First-principles data

r²SCAN run on GaCrO3 (C2/m), (20-1) surface finished: surface energy = 1.1 J/m2